Crystal & System & Method & Remark & O K-edge absorption threshold (taken at a cross-section of 0.25 Mb) [eV] & Centroid energy of the O K-edge absorption spectrum between 528 and 548 eV [eV] & Position of the 1st of 3 absorption peaks at the O K edge [eV] & Energy of the 2nd of 3 maxima in the oxygen K-edge X-ray absorption spectrum [eV] & O K-edge photoabsorption peak location (no. 3 of 3) [eV] \\
\hline
amorphous InGaZnO4 & O atom (neighbours Ga at 1.85 Å (which has 4 O), Ga at 1.94 Å (4 O), Zn at 1.96 Å (4 O)), defect-free, quenched sample 5, 1 eV broadening, energy scale calibrated to ZnO's measured peak & r2SCAN with half a core hole & such values missed their lab check; a learned potential made the glass & 532.31 & 539.20 & 535.8 & 538.3 & 545.4 \\